Computed values

1. TiIr$_2$Al$_8$ (Immm, no. 71), Ru atom occupying an Ir lattice site, 1 of 6 replaced: SevenNet-l3i5 (machine-learned potential) substitution energy 0.72 eV
2. Hf$_2$TiGeO$_8$ (Pmmm, no. 47), Zr atom occupying a Ti lattice site, 1 of 4 replaced: PBEsol substitution energy -0.96 eV
3. SrAgO2 (C2/m), Au substituting for Ag (10-fold site), 1 in 6: MACE-MPA-0 (machine-learned potential) substitution energy 0.04 eV
4. Mo$_3$Ge$_4$Si$_2$ (C2/m, no. 12), neutral Ge vacancy defect (next to 3 Ge, 5 Mo and 2 Si), simulation box of 27 atoms: r²SCAN mean outward shift of the defect site's first shell of neighbours -0.032 Å, largest shift of a host atom 0.217 Å